Mg3CoF8 (space group C2/m) | HSE06 | net spin moment: 0.25 μB/atom
rutile vanadium(IV) oxide (space group P42/mnm) | PBEsol+U | net spin moment: 0.33 μB/atom
rhombohedral Y2MnSe3S (space group R-3m) | r2SCAN | net spin moment: 0.71 μB/atom
(10-10) hexagonal MgFe2 surface (space group P63/mmc), 4.1 Å slab | MGGAC | net spin moment: 1.85 μB/atom